ZnS (P6_3/mmc), at the lattice parameters of NiS
functional: HSE03
calculated band gap: 1.61 eV
experiment: unstrained ZnS (zincblende, F-43m): band gap = 3.7 eV (300 K)

FeCoAl2As2 (R-3m), +1% biaxial strain in the (11-20) plane
functional: GGA-PBE
c-axis lattice parameter: 21.32 Å
crystallographic density Dx: 5.805 g/cm³
mean nearest-neighbour (NN) spacing: 2.429 Å
shortest Co–neighbor distance in the first coordination shell: 2.414 Å
distance from cobalt to the furthest atom in its first coordination sphere: 2.425 Å
strain component in the direction normal to (11-20): -1.007 %